{"compound": "TaBe", "space_group": "#63", "method": "r2SCAN", "shear modulus [GPa]": 101, "Young's modulus [GPa]": 259}
{"compound": "CsAg5S3", "space_group": "#51", "method": "HSE06", "theoretical least direct gap [eV]": 0.91}
{"compound": "wurtsalt ZnZrN2", "method": "r2SCANh, of the electrons alone, at long wavelengths", "birefringence": 0.274, "refractive index": 2.716}
{"compound": "MgCrO4", "space_group": "#63", "method": "HSE06, without spin-orbit coupling", "theoretical band gap in the photodiode [eV]": 3.78}
{"compound": "Cd2ZnS3", "space_group": "#36", "method": "Slack's formula on r2SCAN's elastic constants", "lattice thermal conductivity at 300 K by Slack's formula [W/(m K)]": 1.24}
{"compound": "Ca2NdTaO6", "space_group": "#7", "system": "(10-1) surface", "method": "r2SCAN", "surface energy [J/m²]": 1.32}
{"compound": "Pb2MgO5", "space_group": "#63", "method": "r2SCAN", "shear modulus [GPa]": 44, "Young's modulus [GPa]": 118}
{"compound": "PdV2O6", "space_group": "#2", "system": "temperature: 300", "method": "Boltzmann equation in r2SCAN+U", "mean lattice thermal conductivity at 300 K by the Boltzmann equation in r2SCAN+U [W/(m K)]": 8.02, "lattice thermal conductivity in r2SCAN+U at 300 K in the worst direction [W/(m K)]": 5.13, "ratio of the best direction's lattice thermal conductivity to the worst's at 300 K by the Boltzmann equation in r2SCAN+U": 2.08, "mean width of the phonons, as a share of their frequency, at 300 K by the Boltzmann equation in r2SCAN+U [%]": 1.92, "share of the lattice thermal conductivity that is tunnelling between modes at 300 K by the Boltzmann equation in r2SCAN+U [%]": 4.44}
{"compound": "Nb2Co3Si", "space_group": "#194", "method": "r2SCAN", "width of the hyperbolic range of photon energy [eV]": 0.00, "chroma C*": 2, "lightness L*": 80.5, "redness a*": -1, "yellowness b*": -2, "least plasma energy over polarisations [eV]": 2.91}
{"compound": "KPd2O3", "space_group": "R-3m", "system": "(0001) surface", "method": "r2SCAN", "surface energy [J/m²]": 0.43}
{"compound": "Sc2GaP", "space_group": "Cmcm", "method": "r2SCAN+rVV10", "volume [Å³ per atom]": 19.3}
{"compound": "Cd3Te2Se", "space_group": "#44", "system": "temperature: 600, bands: hse06, carriers: holes, doping: 19", "method": "r2SCAN's bands fitted to HSE06's (with spin-orbit coupling)", "band gap of the bands used, in HSE06 with spin-orbit coupling [eV]": 1.19}